| crystal | system | functional | remark | result |
|---|---|---|---|---|
| a-ZrO2/a-Al2O3 stack | Al atom (bonded to 5 O at 1.78 to 1.97 Å; 1.7 Å from the defect's centre; 3.0 Å into the amorphous Al2O3 from the interface) at an O vacancy (charge +2; 3.1 Å into the amorphous Al2O3 from the interface) in a stack | r2SCAN ΔSCF on HSE06 geometries | atoms' shifts narrowly missed their lab check; one small model of the interface; includes a wider rearrangement of the stack; atoms move off their sites; the defect has rebonded away from its first site; the frozen core made Al's shifts 12% off in test molecules | core-level Al 2p binding-energy shift (relative to the mean line inside the amorphous Al2O3 without the defect) 0.96 eV |
| amorphous Al2O3 on amorphous In3GaZn2O8 | Al atom (bonded to 4 O at 1.72 to 1.83 Å; 1.9 Å from the defect's centre; 1.8 Å into the amorphous Al2O3 from the interface) at an O vacancy (charge +2; 0.1 Å into the amorphous In3GaZn2O8 from the interface) in a stack | HSE06 ΔSCF | atoms' shifts narrowly missed their lab check; one small model of the interface; includes a wider rearrangement of the stack; atoms move off their sites; the frozen core made Al's shifts 12% off in test molecules | core-level Al 2p binding-energy shift (relative to the same atom without the defect) 0.96 eV |